Computed values

- LaScNb2O8 in I-4, no. 82, neutral Cu_i, 24-atom host supercell: GGA-PBE (remark: doubtful) largest spin moment on one atom 0.420 μB
- NaCrSe2(11-20) surface in R-3m, no. 166, 5.7 Å thick: GGA-PBE largest spin moment on one atom 3.172 μB
- Cu2Sb-type MnAlGe in P4/nmm, (001) surface, 5.8 Å film: PW91 largest spin moment on one atom 2.146 μB
- Co2AlO4 in Imma, no. 74: GGA-PBEsol largest spin moment on one atom 2.352 μB
- TiIn3O6 in R3, no. 146: RPBE largest spin moment on one atom 0.384 μB
- Hf12AsS20Se3 in R3: r2SCAN+D3(BJ) largest spin moment on one atom 0.276 μB
- HfTi2VO8 in Pm: r2SCAN+D3(BJ) largest spin moment on one atom 0.782 μB
- BiSbSeTe2, Pb_Bi in a sheet, 1/4 substitution: r²SCAN largest spin moment on one atom 0.094 μB